Simulation summary

DFT (r2SCAN) gives the (0001) face of BiAlTeO6 (P312, no. 149) an E_vac − E_VBM of 5.51 eV.
r2SCAN+rVV10 gives the (110) face of ordered KGa0.5Al0.5Te2 (I-42m, no. 121) an E_vac − E_VBM of 3.33 eV.
r2SCAN+rVV10 predicts that the (100) face of ordered Sr0.5Ca0.5HfO3 (Pmc2_1, no. 26) has an E_vac − E_VBM of 5.13 eV.
DFT (r2SCAN) predicts that the (001) face of calcium indium oxide Ca2In2O5 (Pnma, no. 62) has an E_vac − E_VBM of 5.60 eV.
r2SCAN+rVV10 predicts that the (010) face of ordered Ga0.4Al0.6Sb (Imm2, no. 44) has an E_vac − E_VBM of 5.03 eV.
DFT (r2SCAN) predicts that the (100) face of gallium sulfide Ga2S3 (C2/m, no. 12) has an E_vac − E_VBM of 6.49 eV.
DFT (r2SCAN) gives the (110) face of sodium gallium selenide NaGaSe2 (I4/mcm, no. 140) an E_vac − E_VBM of 4.29 eV.
DFT (r2SCAN) gives the (10-1) face of calcium bismuth oxide CaBi2O4 (C2/c, no. 15) an E_vac − E_VBM of 5.19 eV.
r2SCAN+rVV10 predicts that the (100) surface of BaAg2SiS4 (I-42m) has an E_vac − E_VBM of 5.20 eV.
r2SCAN+rVV10 gives the (101) surface of BiIn2O3F3 (Pnma) an E_vac − E_VBM of 5.90 eV.
DFT (r2SCAN) predicts that the (111) face of lithium bismuth oxide LiBiO3 (Pnna, no. 52) has an E_vac − E_VBM of 5.58 eV.
DFT (r2SCAN) gives the (0001) surface of Li3DyAs2 (P-3m1) (remark: 4f levels left out) an E_vac − E_VBM of 3.01 eV.